{"formula": "MnFe2Pt2Co7", "sg": "Pmm2", "xc": "PBE", "net magnetic moment μ [μ_B/atom]": 1.75}
{"formula": "NiZrO3", "sg": "R3c", "xc": "PBEsol", "net magnetic moment μ [μ_B/atom]": 0.00}